Computed values

According to B2GP-PLYP-D3(BJ)//ωB97X-D3(BJ), the Mo(CO)5⁻ + CO channel of dissociative attachment to Mo(CO)6 in the gas phase (remark: not checked against measurements) has a 0 K thermochemical limit for the reaction of -0.19 eV.

According to ωB97M-V//ωB97X-D3(BJ), the gas-phase dissociative electron attachment e⁻ + SeOF3 → SeF3 + O⁻ (remark: not checked against measurements) has a 0 K thermochemical limit for the reaction of 1.11 eV.

At the PBE0-D3(BJ)//ωB97X-D3(BJ) level, gas-phase Ru(CO)3⁺ production via e⁻ + Ru(CO)3(PF3) → Ru(CO)3⁺ + PF3 + 2e⁻ (remark: not checked against measurements) shows a 0 K thermochemical limit for the reaction of 9.22 eV.

At the CCSD(T)//ωB97X-D3(BJ) level, the dissociation of an isolated ZnHF molecule into ZnF and H⁻ upon capture of a free electron (remark: not checked against measurements) shows a 0 K thermochemical limit for the reaction of 2.76 eV.

According to ωB97M-V//ωB97X-D3(BJ), the gas-phase dissociative ionization e⁻ + Ni(dmamp)2 → Ni(dmamp)⁺ + dmamp + 2 e⁻ (dmamp: 1-dimethylamino-2-methyl-2-propoxo) (remark: not checked against measurements) has a 0 K thermochemical limit for the reaction of 10.91 eV.

At the ωB97M-V//ωB97X-D3(BJ) level, dissociative electron capture by gaseous RhClBr2 to give RhClBr⁻ and atomic bromine (remark: not checked against measurements; a ground state's spin is unsure) shows a 0 K thermochemical limit for the reaction of -1.97 eV.

At the PBE0-D3(BJ)//ωB97X-D3(BJ) level, the gas-phase dissociative electron attachment e⁻ + AlMe2(tBu) → AlMe2⁻ + tBu (remark: not checked against measurements) shows a 0 K thermochemical limit for the reaction of 1.95 eV.

At the B2GP-PLYP-D3(BJ)//ωB97X-D3(BJ) level, e + GeClI2 → I + GeClI+ + 2e (dissociative ionization, gas phase) (remark: not checked against measurements) shows a 0 K thermochemical limit for the reaction of 10.36 eV.

At the ωB97M-V//ωB97X-D3(BJ) level, the gas-phase dissociative electron attachment e⁻ + GaH2Me → GaHMe + H⁻ (remark: not checked against measurements) shows a 0 K thermochemical limit for the reaction of 2.65 eV.

At the PBE0-D3(BJ)//ωB97X-D3(BJ) level, the dissociation of an isolated SiFCl2I molecule into SiFClI and Cl⁻ upon capture of a free electron (remark: not checked against measurements) shows a 0 K thermochemical limit for the reaction of 1.03 eV.

At the PBE0-D3(BJ)//ωB97X-D3(BJ) level, the gas-phase ion-pair dissociation e⁻ + SiHF → SiF⁺ + H⁻ + e⁻ (remark: not checked against measurements) shows a 0 K thermochemical limit for the reaction of 9.92 eV.

At the ωB97M-V//ωB97X-D3(BJ) level, dissociative electron capture by gaseous SeOF3 to give SeOF2⁻ and atomic fluorine (remark: not checked against measurements) shows a 0 K thermochemical limit for the reaction of -1.16 eV.